Calculated properties

| crystal | symmetry | case | functional | remark | result |
|---|---|---|---|---|---|
| reaction CH3OH* → CH3* + OH* on Ru(10-15) precovered with 1.8 (EtCp) per nm² | - | 1.69 nm² cell | optB88-vdW//rev-vdW-DF2 | the same calculation in rev-vdW-DF2 missed its lab check on clean surfaces' barriers; any barrier to entering the layer is left out; only an estimate, as no saddle converged | apparent activation barrier, referenced to the gas-phase reactant -0.36 eV |
| Hf on Si's site near the interface of monoclinic HfO2(001) on amorphous SiO2 | - | 2.6 Å into the amorphous SiO2 from interface 2, at a site bonded to 4 O, Fermi level at the VBM of monoclinic HfO2, against hcp Hf and Si | HISS | one site in one model; a hybrid's energy for a metal is a doubtful reference; not checked against measurements | ΔH_f (q = 0) -0.64 eV |
| 4H-SiC | P63mc | S on C's site, 4H polytype, charge 0, Cs symmetry, atom: the defect's S, with 4 Si as neighbours | r²SCAN | - | largest principal self-force constant with all other atoms frozen 20.3 eV/Å²; self-force constant along the middle principal axis with the rest of the lattice frozen 20.0 eV/Å²; minimum principal value of the onsite force-constant tensor Φ_ii (all other atoms clamped) 13.1 eV/Å² |
| a-InGaO (In:Ga = 1:2) | - | O atom (bonded to 3 Ga; 3.11 Å from the defect) at an O vacancy (charge 0; the missing O was bonded to 3 Ga; nearest metals Ga at 1.5 Å, Ga at 1.5 Å, Ga at 2.4 Å, Ga at 3.0 Å and Ga at 3.0 Å) | LAK on r2SCAN geometries | such values missed their lab check; a learned potential made the glass | ¹⁷O quadrupolar coupling constant C_Q 6.27 MHz |
| ordered Hf0.5Zr0.5O2 | Pc, #7 | H–Y defect pair (H_i–Y_Hf), polar orthorhombic phase, Hf and Zr in alternate (001) planes, charge +1, spin 1/2, about C1 symmetry, nucleus: Zr with 7 O at 2.06 to 2.24 Å, 2.16 Å from the atom with the most spin | r2SCAN on HSE06 geometries | - | ⁹¹Zr quadrupole coupling constant C_Q 30.7 MHz; Voronoi spin population of the atom -0.019 electrons |
| O interstitial in amorphous Ga-Zn-O (Ga:Zn = 2:1) | - | charge 0, as a peroxide ion, with O bonded to Ga at 1.96 Å, Zn at 2.02 Å, and O bonded to Zn at 1.98 Å, Ga at 1.98 Å | r²SCAN | a learned potential made the glass | bond distance R_O–O 1.541 angstrom; ω_max of the defect (harmonic, host fixed) 794 cm⁻¹; mean Bader charge on those oxygen atoms -0.73 e |
| AlH(CH3)2* → AlH(CH3)* + CH3* on Al-terminated θ-CuAl2(001) with 9.6 preadsorbed Cl atoms per nm² | - | 1.46 nm² cell | harmonic transition-state theory on r2SCAN+rVV10//rev-vdW-DF2 | the same calculation in rev-vdW-DF2 missed its lab check on clean surfaces' barriers; the layer has a lower arrangement that the search missed; the barrier may be too high, as the path starts above the reactants' lowest state; the surface itself rearranges; the layer rearranges into a higher form than its reference, and a lower one may exist; may include a further rebuilding of the surface; any barrier to entering the layer is left out | log10(s_r) at 300 °C, with s_r the reactive sticking coefficient without blocking by the layer -6.9 |
| thermal atomic layer deposition of NiAl on the Al-terminated NiAl(100) surface from Ni(CH2CHCH2)Cp, followed by Al(CH3)2Cl and then H2 | - | doses: 10 Pa for 2 s then 100 Pa for 10 s then 100 Pa for 10 s, with 5 s purges | a mean-field microkinetic model on r2SCAN+rVV10//rev-vdW-DF2 (worse than guessing on published processes) | this model missed its lab check; growth from the precursor alone may be false; the precursor already loosens a ligand as it lands; the model has no sink for the precursor's carbon, so any that stays limits growth; saturation is unsure, as dense layers rebuild the surface; growth, off the film's composition, with solid C favoured; the co-reactant alone keeps depositing its own metal; not yet steady | net growth per cycle (GPC) of Al at 300 °C 0.98 atoms/nm²; net growth per cycle (GPC) of Ni at 300 °C 0.31 atoms/nm² |
| the reaction Ru(Me-amd)2(CO)2* → Ru(CH3NC(CH3)NCH2)(Me-amd)(CO)2* + H* on Al-terminated RuAl(100) precovered with 2.5 CH3 per nm² | - | 1.61 nm² cell, Me-amd: N,N'-dimethylacetamidinate | rev-vdW-DF2 | this method missed its lab check on clean surfaces' barriers; the barrier may be far too high, as the path may not begin at the reactant's lowest pose; any barrier to entering the layer is left out | apparent activation barrier, referenced to the gas-phase reactant -1.15 eV |
| Si(001) with an overlayer of HfO2 | - | O atom (bonded to 2 Hf at 1.90 to 2.03 Å with an angle of 127°; 4.1 Å from the defect's centre; 2.4 Å into the amorphous HfO2 from the interface) at an O vacancy (charge +1; spin moment 1 μB; 3.2 Å into the amorphous HfO2 from the interface) in a stack | PBEsol ΔSCF on HSE06 geometries | atoms' shifts narrowly missed their lab check; one small model of the interface; not converged with the cell's size | initial-state O 1s binding energy shift relative to the same atom in the defect-free structure 0.63 eV |
| H* on Si-terminated tetragonal MoSi2(112) pre-covered with 6.5 CH3 nm⁻² | - | 1.24 nm² cell | rev-vdW-DF2 | the surface itself rearranges; an adsorbed state may be short-lived; the layer has a lower arrangement that the search missed; may include a further rebuilding of the surface | net charge of the adsorbed species by Bader analysis -0.32 e; work function change upon adsorption, ΔΦ -0.03 eV; top harmonic vibrational frequency of the adsorbed species 1786 cm⁻¹ |
| amorphous indium gallium zinc oxide with an atomic ratio of In:Ga:Zn = 1:1:4 | - | Zn atom (bonded to 4 O; 3.32 Å from the defect) at an O vacancy holding one H (charge -1; as H on metal; the missing O was bonded to 1 In and 2 Zn; nearest metals Zn at 1.6 Å, Zn at 1.8 Å, In at 1.8 Å, In at 2.8 Å and Zn at 2.8 Å) | r²SCAN | not checked against measurements; a learned potential made the glass; metals trap two of the electrons, and in HSE06 such forms are almost never as stable as charge +1; without the cell's charged background, about 0.2 eV higher per unit of positive charge; with the core hole its sign may differ | Zn 1s XPS binding energy shift (initial-state approximation) referenced to the mean of all Zn sites in the defect-free film -0.44 eV; Zn 1s BE shift (initial state only, same atom, defective minus pristine) 0.04 eV |
| reaction Ir(CH2CHCHCH2)(Cp)* + O* → Ir(CH2CHCHCH2)* + cyclo[CH(O)CHCHCHCH]* on Ir(111) precovered with 7.4 O per nm² | - | 1.61 nm² cell | rev-vdW-DF2 | this method missed its lab check on clean surfaces' barriers; the barrier may be too high, as the path starts above the reactants' lowest state; the path may rise further; only an estimate, as no saddle converged | E_act vs. separately adsorbed reactants 2.40 eV |
| cubic SrTiO3 (Pm-3m) doped with Ta on 6.25% of the Ti sites (1.0×10²¹ cm⁻³) | - | periodic array of neutral dopants, at the undoped r2SCAN lattice, no spin-orbit coupling | HSE06 on r2SCAN geometries | not checked against measurements; forms that distort the whole host were lower | valence-band shift ΔE_v relative to the undoped crystal, aligned at the host cores -0.078 eV; spectral weight P_Km(k) of the valence band edge state 99 %; projection of the VBM state onto Ta 0.0 %; conduction-band shift ΔE_c relative to the undoped crystal, aligned at the host cores 0.012 eV; spectral weight P_Km(k) of the conduction band edge state 99 %; Ta-projected weight of the conduction-band edge 3.7 % |
| Ti | P63/mmc, #194 | substrate-free layer, 0.93 nm thick, parallel to the (0001) plane, 4 atomic layers, 300 K, current along [11-20] | r²SCAN | not checked against measurements; the relaxation wasn't fully converged; magnetic here, unlike the bulk, perhaps spuriously; functionals differ widely on its moments; very sensitive to the Fermi level | width-normalised Sharvin conductance G_Sh/W 5.84 G₀/nm; G_ballistic/A 0.488 ×10¹⁵ S/m²; area-normalized ballistic conductance relative to bulk 0.797; σ/σ_bulk in the constant relaxation time approximation with τ = τ_bulk 0.668; majority-spin fraction of the ballistic conductance 72 % |
| hydroxylated monoclinic HfO2(-111), with 2.3 terminal OH and 2.3 bridging OH per nm² | - | band of the skeletal bend at N bonded to two C, Hf and Si (mixed with the skeletal bend at Si bonded to two C, N and O; Hf-O stretch of O bonded to Hf and Si; one mode per cell) at the reacting site after the step O-H* + SiMe2(NMe2)2 → O-SiMe2(NMe2)* + HNMe2, 1.3 nm² cell | r2SCAN+rVV10 | such values missed their lab check in r2SCAN+rVV10; the product may have lower forms | band position (harmonic approximation) 470 cm⁻¹; harmonic wavenumber with deuterium substituted for hydrogen 405 cm⁻¹ |